At the PBE level, RuAl₂B₆ (No. 166) shows a unit-cell edge length a of 5.211 Å and a c-axis length of 9.882 Å.